With DFT-PBE, we obtain for LaYLu2O6 [Pm, #6] a hole mass (harmonic mean over directions) of 1.122 m_e. Calculations on RuPd2Ni3Si3 [Amm2] (+3% biaxial strain in the (001) plane) with DFT-PBEsol yield a volume of 12.5 Å³/atom.